Q: What does DFT-LDA give for Sc2InAlO6 [R3]?
A: The cell length a is 5.163 Å and the c is 13.84 Å.

Q: What does r2SCAN meta-GGA give for Ge?
A: The computed E_gap is 0.3 eV.

Task: estimate the DFT-LDA result for a sheet of AlB₅N₆ [Cm] (1 layer thick) (remark: doubtful).
Answer: ionization potential 5.9 eV

Task: estimate the HSE06@PBE result for the (010) facet of Cd₃SeTe₂ [Imm2] (6.7-Å-thick slab).
Answer: computed E_gap 2.2 eV

Q: What does r²SCAN+D4 give for LiBiO₃ (lithium bismuth oxide) [R3̄]?
A: The heat of formation is -1.3 eV/atom.

Q: What does DFT (PBEsol) give for the neutral As vacancy (V_As) in AsBeGeP [R3m] (28-atom supercell)?
A: The average outward displacement of the defect's nearest neighbors is 0.121 Å and the maximum atomic displacement in the host lattice is 0.408 Å.

Task: estimate the DFT (PBEsol) result for Al₂Ga₂O₈Si [C2/m].
Answer: lowest optical phonon frequency at Γ (imaginary shown as negative) 156.5 cm^-1

As measured, CoFe2O4 (Fd-3m) has a = 8.37 Å (spinel).
Q: What does DFT (PBE) give for CoFe2O4 [Fd-3m]?
A: The cell length a is 8.137 Å.